Calculated properties

amorphous multicomponent oxide with In, Ga and Zn cations in a mole ratio of 1:2:1, O atom (bonded to 2 Ga and 1 Zn; 2.65 Å from the defect) at an O vacancy (charge +2; the missing O was bonded to 1 In and 2 Ga; nearest metals Ga at 2.0 Å, In at 2.4 Å, Ga at 3.0 Å, Ga at 3.1 Å and Ga at 3.2 Å) by HSE06 on r2SCAN geometries (remark: such values missed their lab check; a learned potential made the glass) => C_Q(¹⁷O) 5.03 MHz
bilayer of GaSe-type GaInS2 (S-Ga-In-S from the bottom) on ZrS2 with its upper layer shifted 5/12 of the cell's long diagonal from AbC CbbC stacking, bottom-to-top lettering, capital letters mark anions, one common strained lattice for all layers, AbC AccA registry at 1/3 by r2SCAN+rVV10 (remark: not checked against measurements) => energy relative to AbC AccA stacking 9.32 meV per unit cell, spacing of the atomic planes bounding the van der Waals gap 3.144 Å, electrostatic potential of the top vacuum region relative to the bottom one -393.9 mV
a-GeO2, reaction Ge-O + NH3 → Ge-NH2 + H-O of one molecule with one Ge-O bond, product of attack on a representative 1.77 Å Ge–O bond, attacked Ge initially coordinated by 4 O, leaving O by 2 Ge at 113° to that bond by r2SCAN+rVV10 (remark: a learned potential made the glass; other bonds change too; the attacked bond doesn't fully break) => interatomic distance from the attacked Ge center to the leaving-group O 1.87 Å, distance of the molecule's nitrogen atom from the attacked germanium atom 2.00 Å, interatomic distance between the reacting molecule's N and the migrating H 2.51 Å, separation between the departing oxygen and the hydrogen being transferred 1.07 Å
low quartz (SiO2), oxygen divacancy, spin-polarized, total moment 1 μB at charge state +1 and 0 μB at charge state 0, not the lowest-energy structure but a metastable one at charge state +1 by HSE06 (remark: one charge is never the lowest (negative U)) => charge-state transition level (1+/0) referenced to the VBM 1.58 eV, charge-state transition level (1+/0) under the CBM 6.24 eV
F/H-terminated AlN(10-10) (one F per surface Al, one H per surface N), etch step *Al + *NH2 + HF(g) → *Al-F + NH3(g) (HF turning NH2 into NH3; once the site has reacted with 1 HF), in-plane cell area of 0.93 nm² by HSE06-D3(BJ)//r2SCAN+rVV10 (remark: not checked against measurements; a higher saddle may lie on the way; the saddle covers only a later part of the step; the saddle covers only part of the step) => reverse barrier height measured from the adsorbed product state 1.60 eV
4H-SiC, defect pair of Si-site B and C-site Cl, 4H polytype, charge -1, spin 1/2, on the hexagonal site of C and the quasi-cubic site of Si, about C1 symmetry, nucleus: C with 4 Si at 1.83 to 1.90 Å, 1.83 Å from the atom with the most spin by HSE06 => ¹³C isotropic hyperfine parameter a_iso 22.4 MHz, anisotropic ¹³C HFC A_aniso (A∥ = A_iso + 2A_aniso) 2.25 MHz, net unpaired spin inside the atomic Voronoi polyhedron 0.033 electrons, atomic s spin population ρs (PAW sphere) 0.003 electrons, Np↑ − Np↓ in the atom's PAW sphere 0.005 electrons
C diffusion along the Σ9 (221)[1-10] symmetric tilt grain boundary in fcc Cu by RPBE (remark: the same calculation in r2SCAN missed its lab check) => segregation energy relative to the most stable site in bulk Cu (negative = favourable) -0.42 eV
hydroxylated monoclinic HfO2(-111) with terminal and bridging OH densities of 2.3 and 2.3 nm⁻² respectively, band of the bend of OH bonded to two Hf (the 4th highest in wavenumber of 4 such; one mode per cell) at the reacting site before the step O-H* + O-MoO2Cl* → (O)2MoO2* + HCl (earlier: MoO2Cl2 binds at O-H and loses Cl as HCl), simulation cell of 1.3 nm² by r2SCAN+rVV10 (remark: such values missed their lab check in r2SCAN+rVV10; other bonds also changed, which the equation doesn't show; less sure, as it couples to atoms that were held) => harmonic frequency 593 cm^-1, harmonic wavenumber after deuteration (H → D) 444 cm^-1
Si(100)-2×1 with both atoms of every dimer capped by a single H, reaction Si-H* + Sn(NMe2)4 → Si-Sn(NMe2)3* + HNMe2 (ligand exchange on a hydrogen-ended surface), surface supercell of 1.18 nm² by RPBE//r2SCAN+rVV10 (remark: not checked against measurements) => forward barrier, highest climb from a minimum to a saddle point 0.34 eV, activation energy of the reverse step, largest rise from a minimum to a saddle 0.66 eV
CH2CHNH2 on Al-terminated Ni2Al3(10-11) by optB88-vdW//rev-vdW-DF2 (remark: the same calculation in rev-vdW-DF2 missed its lab check) => E_ads (negative if bound) -2.35 eV, E_form (ref. CH4(g), NH3(g), H2(g)) 0.41 eV
bare monoclinic ZrO2(-111), C atom (bonded to H, 2 C and Zr; one of 5 alike) of intact adsorbed ZrCp(NMe2)3, coverage 0.75 per nm² by r2SCAN ΔSCF on r2SCAN+rVV10 geometries (remark: its lab check passed, but had no case like this) => C 1s binding energy (referenced to the vacuum level of the adsorbate-free surface, calibrated to one measured line) 290.10 eV
wurtzite ZnO, O-site P, in the q = -1 charge state by HSE06 (partly with r2SCAN force constants) + T-matrix (remark: not checked against measurements; the defect's scattering is probably a little low; a charged defect's resonance can depend on the cell's size; the change in the bonds probably reaches beyond the atoms calculated) => lowest resonance frequency in phonon scattering from the phase shifts, including broad resonances 2.6 THz
hydroxylated α-Al2O3(0001) termination with 15.3 μ-OH/nm², surface O atom (bonded to H and 2 Al, and to Ga of the adsorbate; donating 2 H bonds to O; 0.2 Å above the adsorbate-free surface's top heavy atom; one of 2 alike) beside reacted Ga2Cl6 (split into 2 × Cl3Ga (on O)), surface coverage 0.73 nm⁻² by r2SCAN ΔSCF on r2SCAN+rVV10 geometries (remark: its lab check passed, but had no case like this; other products may be lower) => O 1s binding energy (referenced to the vacuum level of the adsorbate-free surface, calibrated to one measured line) 536.48 eV, ΔBE(O 1s) vs. the substrate peak 2.24 eV, initial-state component of the O 1s binding energy shift with respect to the substrate line 2.07 eV, O 1s XPS shift due to final-state effects, measured from the substrate's own peak 0.17 eV
OsAl in Pm-3m, Os-site Re, rich limits from the elemental reference phases or the onset of spontaneous vacancy formation, neglecting secondary compound phases by PBEsol on r2SCAN geometries (remark: not checked against measurements) => solution energy of Re under Os-rich conditions, relative to bulk Re 0.70 eV, solution energy of Re under Al-rich conditions, relative to bulk Re 0.00 eV
zinc blende GaP, Ga-site Y, minimum-energy configuration at every charge state by r2SCAN (remark: not checked against measurements) => triply degenerate eigenvalue of the elastic dipole tensor (q = 0, > 0 for dilatation of the crystal) 10.9 eV
Cu(P(CH3)3)Cp adsorbed on Al-terminated θ-CuAl2(001) precovered with 3.3 (Cp) per nm², A = 1.83 nm² by optB88-vdW//rev-vdW-DF2 (remark: the same calculation in rev-vdW-DF2 missed its lab check on clean surfaces; the search may have missed a lower arrangement of the layer; it binds differently on the clean surface) => change in E_ads with respect to the pristine surface (positive = less strongly bound) 0.94 eV
thermal ALD of ZrAl3 on Al-terminated D023-ZrAl3(110) from Zr(CH3O)(MeCp)2(CH3), then Al(CH3)2Cl, then H2, doses: 10 Pa for 2 s then 100 Pa for 10 s then 100 Pa for 10 s, with 5 s purges by a mean-field microkinetic model on r2SCAN+rVV10//rev-vdW-DF2 (worse than guessing on published processes) (remark: this model missed its lab check; the model has no sink for the precursor's carbon, so any that stays limits growth; no growth of ZrAl3, with solid ZrC favoured; that may be false, as this functional puts deposition too far uphill) => net areal density of Al atoms added per cycle at 100 °C 0.00 atoms/nm², net areal density of Zr atoms added per cycle at 100 °C 0.00 atoms/nm², net areal density of Al atoms added per cycle at 200 °C 0.00 atoms/nm², net areal density of Zr atoms added per cycle at 200 °C 0.00 atoms/nm²
gas-phase reaction ZrCl4 + CH3SH → Zr(CH3S)Cl3 + HCl by ωB97M-V//ωB97X-D3(BJ) (remark: this method missed its lab check on activation energies; the saddle lies below the separated products) => H(TS) − H(separated reactants) at 298 K on the singlet (S = 0) surface 61.0 kJ/mol
silicon nitride wet-etch step in which aqueous HF with H3PO4 breaks the Si-N bond of the model cluster Si(NHSiH3)2(NH2)-NH2, with 3 extra waters treated explicitly, 1 mol L⁻¹ preassembled etchant, via an associative path other than the lowest path identified by ωB97M-V/C-PCM//B3LYP-D4 (remark: this method missed its lab check; ωB97M-V's Si-N barriers are far below those from measured etch rates) => ΔG‡(25 °C, largest rise from reactants or any earlier minimum) 39.4 kJ/mol
tetragonal rutile SnO2, Sn-site Zn, charge -1, spin 1/2, about Cs symmetry, nucleus: Sn with 6 O at 2.00 to 2.13 Å, 2.13 Å from the atom with the most spin by r2SCAN on HSE06 geometries (remark: the isotropic part lacks core polarization) => isotropic ¹¹⁹Sn hyperfine coupling constant A_iso 155 MHz, anisotropic ¹¹⁹Sn hyperfine coupling constant b (A∥ = a + 2b) 5.23 MHz
amorphous multicomponent oxide with In, Ga and Zn cations in a mole ratio of 2:1:2, O atom (bonded to 2 In and 1 Ga; to 2 In, 1 Ga and 1 Zn without the defect; 2.79 Å from the defect) at an O vacancy holding one H (charge -1; as H on metal; the missing O was bonded to 3 In and 1 Ga; nearest metals Ga at 1.8 Å, In at 2.2 Å, In at 2.4 Å, In at 2.5 Å and Ga at 3.4 Å) by r2SCAN (remark: not checked against measurements; a learned potential made the glass; it may ionize in a larger cell; metals trap two of the electrons, and in HSE06 such forms are almost never as stable as charge +1; without the cell's charged background, about 0.2 eV higher per unit of positive charge; with the core hole its sign may differ) => initial-state O 1s binding energy relative to the average for oxygen in the defect-free film -0.33 eV, initial-state O 1s core-level shift (CLS) from the same atom's binding energy in the pristine structure -0.33 eV
bare Pt(111) surface, reaction W(CO)5* → W(CO)4* + CO* (further dissociation; following W(CO)6 → W(CO)5* + CO*; the grafted W is bonded to four Pt of the surface), surface supercell of 1.07 nm² by r2SCAN+rVV10 (remark: not checked against measurements; its electronic state is in doubt) => energy of reaction 0.06 eV, ΔEr (product at best site found) -0.18 eV
TiSi2 in Cmcm, Cd migration by the vacancy mechanism, on Si's site, paired with a vacancy of Si, axes a < c < b by PBEsol on r2SCAN geometries (remark: not checked against measurements; activation energies built on it missed their lab check) => migration energy along [100] 0.63 eV, upper-bound migration barrier for diffusion in the (010) plane 0.66 eV, upper bound on the 3D migration barrier 2.16 eV, peak energy of the highest impurity–vacancy exchange step, measured from the most strongly bound impurity–vacancy pair 0.37 eV
Si2N2O (amorphous, surface groups per nm²: 1.7 NH2, 3.4 OH, 3.4 NH), etch step (*NH)2(*O)Si(OH) + HF(g) → (*NH)2(*O)SiF + H2O(g) (HF replacing OH), cleavage of the 1.62 Å bond of the Si initially coordinated by O at 1.62 and 1.66 Å and N at 1.70 and 1.73 Å, cell area 1.18 nm² by transition-state theory on r2SCAN+rVV10 (remark: this method missed its lab check on barriers; its edge-sharing tetrahedra may be unusually reactive; one patch of a glass that a learned potential made; one site of one small amorphous model; the surface is metastable, as it has a lower form) => log10 of the rate constant in s⁻¹ for reaction from the adsorbed state at 25 °C -12.6, log10 of the rate constant in s⁻¹ for reaction from the adsorbed state at 250 °C -1.9, log10 of the rate constant in s⁻¹ for reaction from the adsorbed state at 600 °C 3.8